Simulation summary

Formula; Symmetry; System; Functional; Remark; Calculated smallest direct gap [eV]; lab value
tetragonal ordered SrZr0.5Ti0.5O3; #123; -; DFT (PBEsol); -; 2.091; -
anatase (TiO2); -; +2% (001) biaxial strain; DFT (PBEsol); -; 2.330; unstrained TiO2 (anatase, I41/amd): smallest direct gap 3.5 eV
tetragonal ordered Na0.5Li0.5I3O8; #81; +1.6% (100) biaxial strain; DFT (PBE); doubtful: the cells may differ in a second way, such as a distortion that only some of them made, so their differences needn't come from the stated change; 3.128; -
trigonal Mg3SSe2; #156; -; GW (G0W0 from PBE); -; 4.234; -
trigonal ordered MgS0.875Se0.125; #156; -1% uniaxial deformation along [0001]; DFT (PBE); -; 2.691; -
ordered W0.5Mo0.5S2; -; 2D slab, in the WMoSe4 lattice; revPBE; -; 1.312; -
monoclinic GaIn2PAs2; #8; +0.5% uniaxial deformation along [001]; DFT (PBEsol); doubtful: the gap is so narrow that the bands may be crossed or inverted; 0.064; -
tetragonal ZrBaO2Cl2; #99; -; HSE06@PBE; -; 3.754; -